Crystal  Space group  System  Method  Remark  Equilibrium activation energy of diffusion by Sc vacancies, from its most stable site (Sc-rich) [eV]  Equilibrium activation energy of diffusion by Al vacancies, from its most stable site (Sc-rich) [eV]  Equilibrium activation energy of diffusion by Sc vacancies, from its most stable site (Al-rich) [eV]  Equilibrium activation energy of diffusion by Al vacancies, from its most stable site (Al-rich) [eV]
ScAl  Pm-3m  dissolved Y, rich limits set by the pure elements or spontaneous vacancies, ignoring other compounds  optB86b-vdW on r²SCAN geometries  the same calculation in r2SCAN missed its lab check; this route is in doubt  2.63  3.29  1.68  6.15